- TaTiCo3Cu (space group R3m, #160), +2.4% uniaxial strain along [0001], other dimensions held: r2SCAN+SOC theoretical band-gap energy 0.00 eV